A Ga atom (bonded to 4 O; to 5 O without the defect; 2.70 Å from the defect) at an O vacancy holding two H (charge +2; as one H on metal and a hydroxyl; the missing O was bonded to 1 Ga and 3 Zn; nearest metals Zn at 1.8 Å, Zn at 1.9 Å, Zn at 2.7 Å, Ga at 3.1 Å and In at 3.4 Å) in amorphous InGaZnO4 was studied in HSE06 on r2SCAN geometries (remark: such values missed their lab check; a learned potential made the glass), where its quadrupole coupling C_Q of ⁷¹Ga equals -20.0 MHz.